Calculated properties

| Formula | Symmetry | Method | Remark | Result | measured |
|---|---|---|---|---|---|
| HfSe2I2 | No. 12 | HSE06 | - | computed least direct gap 2.10 eV | - |
| YAgSe2 | No. 113 | r2SCAN+rVV10 | - | computed least direct gap 1.31 eV | - |
| Cs2PoS2 | No. 71 | HSE06 | - | computed least direct gap 1.34 eV; computed band gap with spin-orbit coupling 1.67 eV | - |
| TbPO4 | I41/amd | HSE06 | 4f levels left out | computed least direct gap 8.23 eV | - |
| Li2CrO3 | No. 71 | HSE06 | - | computed least direct gap 1.18 eV; density 3.91 g/cm³ | - |
| CuPt-ordered InGaP2 | R3m | HSE06 | - | computed least direct gap 1.54 eV | band gap = 1.8 eV (CuPt-ordered, 298 K, spontaneously ordered sample, approximate value) |
| NaHfReH6 | No. 216 | HSE06 | - | computed least direct gap 3.50 eV | - |
| AgCaTeF | P4/nmm | HSE06 | - | computed least direct gap 2.25 eV | - |